Calculated properties

| Compound | Symmetry | Theory | Bulk elastic modulus [GPa] |
|---|---|---|---|
| MoZrCN | R3m | PET-MAD-S 1.6 (machine-learned potential) | 265 |